Calculations on an O atom (bonded to 2 In and 2 Zn; 3.75 Å from the defect) at interstitial H (charge -1; as a hydroxyl; nearest metals Zn at 2.4 Å, Zn at 2.4 Å, In at 2.6 Å, In at 2.7 Å and Zn at 2.7 Å) in a-In-Zn-O (cation ratio In:Zn = 1:2) with r2SCAN (remark: such values missed their lab check; a learned potential made the glass; it may ionize in a larger cell; metals trap two of the electrons, and in HSE06 such forms are almost never as stable as charge +1; includes a lasting rearrangement of the glass) yield a nuclear quadrupole coupling constant C_Q of ¹⁷O of -1.52 MHz and a quadrupolar asymmetry of 0.61. Calculations on the band of the bend of OH bonded to In and Zn (the lower in wavenumber of 2 such; one mode per cell) at the reacting site before the step O-H* + O-SiH2(NHtBu)* → (O)2SiH2* + tBuNH2 (earlier: SiH2(NHtBu)2 binds at O-H and loses NHtBu as tBuNH2) on amorphous InGaZnO4 slab bearing 6.9 OH per square nanometer of surface (1.2 nm² surface cell) with rev-vdW-DF2 (remark: not checked against measurements; one small patch, and a learned potential made the glass; less sure, as it couples to atoms that were held) yield a per-cell infrared absorption intensity for light polarized normal to the surface of 13 km/mol.